Calculated properties

| crystal | space group | method | remark | ΔEf [eV atom⁻¹] |
|---|---|---|---|---|
| Zr2CB | P4mm | DFT (LDA) | doubtful: it includes the strain energy of another functional's geometry | -0.67 |
| nickel gallium sulfide | C2/m | PET-OMat-S (machine-learned potential) | doubtful: it includes the strain energy of another functional's geometry | -0.54 |
| RbSi2N2I3 | Pmmn | DFT-r2SCAN | doubtful: it includes the strain energy of another functional's geometry | -0.31 |
| InAlPSb | Pm | revTPSS | - | -0.15 |
| WTiMo2C4 | Pmm2 | MS2 | doubtful: it includes the strain energy of another functional's geometry | -0.07 |
| LiCu3 intermetallic | Pmm2 | AM05 | - | 0.01 |
| Ir4N (iridium nitride) | Pm-3m | RPA@PBEsol | doubtful: it includes the strain energy of another functional's geometry | 0.89 |
| PtAlO4 (platinum aluminum oxide) | Cmmm | rSCAN | - | -1.71 |
| Ti4Si3Ge | Cmmm | PET-MAD-S 1.6 (machine-learned potential) | - | -0.52 |
| Ta3NbRu4 intermetallic | Imm2 | DFT-PBEsol | - | -0.28 |
| Hf2GaBi3 intermetallic | P-4m2 | r2SCAN+rVV10 | - | -0.23 |
| MgVPd2 intermetallic | P4/mmm | DFT-r2SCAN | - | -0.39 |